Calculated properties

Q: What does transition-state theory on r²SCAN+rVV10 give for the reaction O-H* + HfCl4 → O-HfCl3* + HCl at a full inhibitor layer of trimethoxy(phenyl)silane (bound by SiPh(OMe)3 + H* → SiC8H11O2* + CH4O; 2.1 per nm²) on non-crystalline SiO2 with 4.1 surface OH groups per square nanometer (1.45 nm² cell, gas at 10 Pa) (remark: not checked against measurements; one patch of a glass that a learned potential made; the slab has a lower form; with estimated vibrations)?
A: The log10 of the rate constant of desorption of the gaseous product in s⁻¹ (250 °C) is 12.8 and the log10 of the reaction probability per collision (250 °C) is 0.0.